Simulation summary

An F atom (bonded to Ta, and to Hf of the surface; F-Ta 2.05 Å, F-surface Hf 2.15 Å) of intact adsorbed TaF5 on am-HfO2 with a surface OH concentration of 6.7 per nm² (0.84 nm⁻² coverage) was studied in PBEsol ΔSCF on r2SCAN+rVV10 geometries (remark: not checked against measurements; one small patch, and a learned potential made the glass), where its core-level F 1s binding-energy shift (relative to F bonded to Ta in gaseous TaF5, a mean over 5 such atoms) equals -2.75 eV.